formula; space group; method; result
SrCu2GeSe4; Ama2; r²SCAN; "√⟨u²⟩ per Cartesian component for Sr at 0 K 0.048 Å; √⟨u²⟩ per Cartesian component for Cu at 0 K 0.053 Å; √⟨u²⟩ per Cartesian component for Ge at 0 K 0.041 Å; √⟨u²⟩ per Cartesian component for Se at 0 K 0.044 Å"
TeO₃; P6₃22, no. 182; r²SCAN; "√⟨u²⟩ per Cartesian component for Te at 0 K 0.026 Å; √⟨u²⟩ per Cartesian component for O at 0 K 0.052 Å"
BaSiAs₂; I-42d, no. 122; r²SCAN+rVV10; "√⟨u²⟩ per Cartesian component for Ba at 0 K 0.042 Å; √⟨u²⟩ per Cartesian component for Si at 0 K 0.050 Å; √⟨u²⟩ per Cartesian component for As at 0 K 0.045 Å"
La4Bi2O9; P1; r²SCAN; "√⟨u²⟩ per Cartesian component for La at 0 K 0.034 Å; √⟨u²⟩ per Cartesian component for Bi at 0 K 0.034 Å; √⟨u²⟩ per Cartesian component for O at 0 K 0.065 Å"